First-principles data

The reaction RuO4 → RuO3* + O* at a full inhibitor layer of acetic acid (bound by AcOH → C2H3O2* + ½ H2; 7.6 per nm²), less one molecule per cell, on bare Ru(0001) (1.57 nm² cell) was studied in r2SCAN+rVV10, where its transition-state Bader charge of the reacting O atom equals -0.84 e.